Simulation summary

Within HSE06 on r2SCAN+rVV10 geometries, a vacancy of O at the 180° domain wall on (010) in polar orthorhombic (Pca21) Hf0.5Zr0.5O2 (with the tetragonal pattern reversed and the polar layers in register, which is locally Pbca, cations ordered in planes that alternate along c, charge +1, defect at (0.25, 0.75, 0.25) of the non-polar parent's cell, 3-fold O site, one defect per 53 Å² of wall) (remark: not checked against measurements; an electronic state is unsure; uncorrected for its images' field, which can attract the wall) is found to have a binding energy to the wall (positive if they attract) of 0.001 eV and a size of its energy difference between the two domains of 0.001 eV.

Al-terminated L12 Al3Sc(100) with one adsorbed O atom per cell (surface unit cell of area 134 Å²) was studied in PBEsol + Boltzmann transport (remark: the same calculation in r2SCAN missed its lab check on pure metals), where its diffuseness 1 - p of electron scattering (share of drift momentum lost, 0 if specular) equals 0.291, its added resistivity times thickness per surface of a thick film equals 7.75 μΩ cm nm, its diffuse-scattering cross-section per defect equals 36.4 Å² and its rise in resistivity times thickness over the clean surface's, scaled to one defect per nm² equals 9.69 μΩ cm nm.

Within r²SCAN, an In atom (bonded to 5 O; 3.89 Å from the defect) at an O vacancy holding two H (charge +2; as one H on metal and a hydroxyl; the missing O was bonded to 1 In, 1 Ga and 1 Zn; nearest metals Zn at 1.9 Å, In at 2.1 Å, Ga at 2.7 Å, Zn at 3.4 Å and Zn at 3.4 Å) in low-density non-crystalline InGaZnO4 (mass density 5.53 g/cm³) (remark: not checked against measurements; a learned potential made the glass; without the cell's charged background, about 0.2 eV higher per unit of positive charge; with the core hole its sign may differ) is found to have an initial-state In 1s binding-energy shift (relative to its element's mean in the defect-free film) of 0.10 eV and an initial-state In 1s binding-energy shift (relative to the same atom without the defect) of 0.10 eV.

Within optB88-vdW//r2SCAN+rVV10, the reaction Hf(NMe2)4 → C8H23HfN4* + H* (by C-H scission; Hf(NMe2)4 = tetrakis(dimethylamido)hafnium) at a full inhibitor layer of 3-hexyne (bound by hexyne → C6H9* + ½ H2; 3.4 per nm²), less one molecule per cell, on pristine Co(0001) (1.47 nm² supercell) (remark: not checked against measurements) is found to have a transition-state energy (relative to the separated reactants) of -0.07 eV, an activation barrier (from the adsorbed state) of 0.97 eV and a reaction energy (from the separated reactants to the adsorbed products) of -0.49 eV.

Diffusion of interstitial O in cubic BN (path: the lowest for long-range travel, charge 0) was studied in GGA-PBEsol (remark: not checked against measurements), where its migration barrier equals 2.01 eV, its migration volume (positive if pressure raises the barrier) equals 1.3 Å³, its slope of the migration barrier with tensile biaxial strain in the (001) plane (minimum over orientations) equals -88 meV/%, its slope of the migration barrier with tensile biaxial strain in the (001) plane (maximum over orientations) equals 34 meV/%, its slope of the migration barrier with tensile strain under uniaxial stress along [110] (minimum over orientations) equals -155 meV/% and its slope of the migration barrier with tensile strain under uniaxial stress along [110] (maximum over orientations) equals 189 meV/%.

an isolated pair of neutral B and Sn atoms (lowest electronic state found, head-on collision, by centre-of-mass energy) was studied in scalar-relativistic LDA (remark: not checked against measurements), where its distance of closest approach (at 1 eV) equals 1.560 Å, its distance of closest approach (at 3 eV) equals 1.482 Å, its distance of closest approach (at 10 eV) equals 1.316 Å, its distance of closest approach (at 30 eV) equals 1.091 Å, its distance of closest approach (at 100 eV) equals 0.823 Å and its distance of closest approach (at 300 eV) equals 0.610 Å.

Within r2SCAN+rVV10//rev-vdW-DF2, the reaction Ni(CO)4* → Ni(CO)3* + CO* on Al/Ni-terminated NiAl(110) precovered with 6.4 CO per nm² (surface cell area 0.94 nm²) (remark: the same calculation in rev-vdW-DF2 missed its lab check on clean surfaces' barriers; it binds differently on the clean surface) is found to have an energy of the transition state less that on the clean surface, both relative to the gas of 0.36 eV.

cubic Sc4Ru7Ge6 (space group Im-3m) (relaxed using the r2SCAN functional) was studied in GGA-PBEsol, where its ballistic conductance per area (across the (001) plane) equals 0.316 ×10¹⁵ S/m², its ballistic conductance per area (across the (110) plane) equals 0.318 ×10¹⁵ S/m² and its ballistic conductance per area (across the (111) plane) equals 0.322 ×10¹⁵ S/m².